TiSiO4 (P63), on the lattice of GeSiO4; PBEsol (remark: doubtful); mean distance from the Ti site to its 4 nearest neighbours: 1.789 Å
Ta2Ti2CN3 (Cm); PBEsol; mean distance from the Ti site to its 4 nearest neighbours: 2.067 Å
TiSiN2O (Cc); PBE; mean distance from the Ti site to its 4 nearest neighbours: 1.898 Å
TiSi3O8 (C2); PBEsol; mean distance from the Ti site to its 4 nearest neighbours: 1.799 Å
TaTiN2 (Cm); r2SCAN; mean distance from the Ti site to its 4 nearest neighbours: 2.002 Å
W3TiSi5 (Cm); r2SCAN; mean distance from the Ti site to its 4 nearest neighbours: 2.533 Å
TiSi2O6 (C222), at 4 gigapascals; PBE (remark: doubtful); mean distance from the Ti site to its 4 nearest neighbours: 1.800 Å